BeGeN2 in Pna21 (temperature: 300, mass of: Be, mass: 65.4) was studied in Boltzmann equation in r2SCAN, with Be's mass set to 65.4, where its off-diagonal share of the phonon thermal conductivity at room temperature from r2SCAN Boltzmann transport with one atomic species assigned a different mass equals 0.39 %, its 4-phonon to total scattering rate ratio τ_4ph⁻¹/τ_tot⁻¹ for heat-carrying modes with one element's mass rescaled (phonon BTE, r2SCAN, 300 K) equals 2.3 %, its κ-weighted median phonon MFP at room temperature with mass substitution on one element (Boltzmann transport, r2SCAN meta-GGA) equals 179.5 nm, its r2SCAN phonon thermal conductivity in the a direction at room temperature from Boltzmann transport theory with one element's mass artificially altered equals 54.45 W m-1 K-1, its phonon thermal conductivity along the b axis at room temperature from r²SCAN Boltzmann transport calculations with the mass of one atomic species modified equals 57.94 W m-1 K-1 and its phonon thermal conductivity in the c direction at room temperature from the BTE with r2SCAN force constants and one element assigned a different mass equals 57.65 W m-1 K-1.
Within Boltzmann equation in r2SCAN, with Ga's mass set to 204.4, GaTlCs6Sb4 in P21/m (temperature: 300, mass of: Ga, mass: 204.4) is found to have an off-diagonal share of the phonon thermal conductivity at room temperature from r2SCAN Boltzmann transport with one atomic species assigned a different mass of 48.00 %, a 4-phonon to total scattering rate ratio τ_4ph⁻¹/τ_tot⁻¹ for heat-carrying modes with one element's mass rescaled (phonon BTE, r2SCAN, 300 K) of 18.0 %, a κ-weighted median phonon MFP at room temperature with mass substitution on one element (Boltzmann transport, r2SCAN meta-GGA) of 6.8 nm, a r2SCAN phonon thermal conductivity in the a direction at room temperature from Boltzmann transport theory with one element's mass artificially altered of 0.18 W m-1 K-1, a phonon thermal conductivity along the b axis at room temperature from r²SCAN Boltzmann transport calculations with the mass of one atomic species modified of 0.21 W m-1 K-1 and a phonon thermal conductivity in the c direction at room temperature from the BTE with r2SCAN force constants and one element assigned a different mass of 0.14 W m-1 K-1.